{"compound": "w-aluminium nitride", "system": "(Y_Al + Zn_Al) complex, charge 0, spin 1/2, about Cs symmetry, nucleus: Al with 4 N at 1.85 to 1.89 Å, 1.87 Å from the atom with the most spin, mean of 2 alike", "method": "PBEsol on HSE06 geometries", "quadrupole coupling constant C_Q(²⁷Al) [MHz]": -4.18, "∫(ρ↑ − ρ↓) dV over the atom's Voronoi cell [electrons]": 0.000}
{"compound": "α-aluminum(III) oxide", "system": "Mn_Al center, charge -1, spin 5/2, about C3 symmetry, nucleus: Al with 6 O at 1.90 to 1.93 Å, 2.76 Å from the atom with the most spin", "method": "DD-PBE0 on HSE06 geometries", "quadrupole coupling constant C_Q(²⁷Al) [MHz]": 1.25, "∫(ρ↑ − ρ↓) dV over the atom's Voronoi cell [electrons]": -0.001}